With DFT-r2SCAN, we obtain for Si at the N position (SiN) in Li₄NH (lithium nitride hydride) in I4₁/a (1 out of 10) a net μ_spin per cell of 1 Bohr magnetons and a largest on-site spin moment of 0.233 Bohr magnetons.
With DFT-PBEsol, we obtain for Fe at the Hf position (FeHf) in BaSrHf₂O₆ in Cmmm (doped with 25% iron) a net μ_spin per cell of 4 Bohr magnetons and a largest on-site spin moment of 3.272 Bohr magnetons.
Calculations on Bi at the Mo position (Bi_Mo) (site 1 of 2) in VMo₂NbO₈ in Pmmm (doped with 25% bismuth) with DFT-PBE (remark: doubtful) yield a net μ_spin per cell of 6.082 Bohr magnetons.
Calculations on Pb at the Zn position (PbZn) in NaZnAs in P4/nmm (1 out of 8) with DFT-PBE (remark: doubtful) yield a net μ_spin per cell of 0.148 Bohr magnetons and a largest on-site spin moment of 0.021 Bohr magnetons.
With DFT-PBEsol, we obtain for P substituting for O (next to 1 W) in MoWO6 in P4mm (under +1.5% of biaxial strain in the (001) plane, 8.33% P) (remark: doubtful: the moment doesn't fit the electron count, so bands are partly filled on this k-mesh) a net μ_spin per cell of 1.72 Bohr magnetons and a largest on-site spin moment of 0.708 Bohr magnetons.
Calculations on a neutral Ga vacancy (VGa) (site 5 of 5) in Ga₅AlN₃P₃ in P3m1 (supercell of 48 atoms) with r²SCAN+D3(BJ) (remark: doubtful: the moment doesn't fit the electron count, so bands are partly filled on this k-mesh) yield a net μ_spin per cell of 1.514 Bohr magnetons and a largest on-site spin moment of 0.366 Bohr magnetons.
Calculations on a neutral O interstitial defect (Oᵢ) in Sc₃AlN₄ in Pm3̄m (supercell of 32 atoms) with DFT-PBE (remark: doubtful: the moment doesn't fit the electron count, so bands are partly filled on this k-mesh) yield a net μ_spin per cell of 1.851 Bohr magnetons and a largest on-site spin moment of 0.328 Bohr magnetons.
With DFT-PBE, we obtain for N substituting for O (site 2 of 2) in ZnFe2HfO6 in R3 (1 in 24) a net μ_spin per cell of 1 Bohr magnetons and a largest on-site spin moment of 3.515 Bohr magnetons.
Calculations on Ge at the Ga position (GeGa) (site 1 of 4) in Ga₄Te₂SeS in P3m1 (1 out of 16) with PBEsol+D3(BJ) (remark: doubtful: the moment doesn't fit the electron count, so bands are partly filled on this k-mesh) yield a net μ_spin per cell of 0.557 Bohr magnetons and a largest on-site spin moment of 0.104 Bohr magnetons.
With DFT-r2SCAN, we obtain for Se at the P position (SeP) in B₂PN in P4̄m2 (1 out of 8) (remark: doubtful) a net μ_spin per cell of 0.182 Bohr magnetons and a largest on-site spin moment of 0.004 Bohr magnetons.
Calculations on P at the S position (PS) (site 2 of 3) in ZrSnS₃Se in P3m1 (1 out of 12) with PBE+D3(BJ) (remark: doubtful) yield a net μ_spin per cell of 0.315 Bohr magnetons and a largest on-site spin moment of 0.039 Bohr magnetons.
With DFT-PBEsol, we obtain for a neutral Ti vacancy (VTi) in tetragonal BTO in P4mm (supercell of 30 atoms) a net μ_spin per cell of 4 Bohr magnetons and a largest on-site spin moment of 0.353 Bohr magnetons.
Calculations on a neutral N vacancy (VN) (site 2 of 8) in GeSi₅N₈ in Pm (supercell of 28 atoms) with DFT-PBE (remark: doubtful) yield a net μ_spin per cell of 0.956 Bohr magnetons.
With DFT-PBE, we obtain for a neutral N vacancy (VN) in Ca₂NF (calcium nitride fluoride) in R3̄m (supercell of 28 atoms) a net μ_spin per cell of 1 Bohr magnetons and a largest on-site spin moment of 0.021 Bohr magnetons.
Calculations on a neutral Ga-on-Cr antisite in CrGaO3 in R3c (40-atom cell) with DFT-PBEsol yield a net μ_spin per cell of 21 Bohr magnetons and a largest on-site spin moment of 2.823 Bohr magnetons.
Calculations on a neutral Ni vacancy (VNi) in a sheet of NiGa₂S₄ (nickel gallium sulfide) (supercell of 28 atoms) with DFT-PBE yield a net μ_spin per cell of 4 Bohr magnetons and a largest on-site spin moment of 0.902 Bohr magnetons.